Calculated properties

| compound | space group | case | method | result |
|---|---|---|---|---|
| ordered Mg0.8Zn0.2O | C2/m | - | GGA-PBEsol | compression modulus 166 GPa |
| Pb2VCl6 | C2/m | - | r2SCAN+rVV10 | average distance from the Cl site to its 3 nearest neighbors 2.797 Å |
| Cd6S5Se | Pmm2 | - | PET-MAD-S 1.6 (machine-learned potential) | lowest zone-center optical phonon frequency (negative if imaginary) 30.05 cm⁻¹; lattice thermal conductivity (κxx + κyy + κzz)/3 at 300 K 7.059 W m-1 K-1; κl,avg (300 K, no isotope scattering) 7.281 W m-1 K-1 |
| Au5Ti | Cmmm | at p = 15 GPa | LDA | total magnetic moment per atom 0.05 μ_B/atom |